First-principles data

| Crystal | Case | Functional | Closest nonbonded contact between adsorbate Co and surface Se [Å] |
|---|---|---|---|
| CoCp(CO)2 adsorbed on a free monolayer of WSe2 | undissociated, 0.66 molecules/nm² | r²SCAN+rVV10 | 4.02 |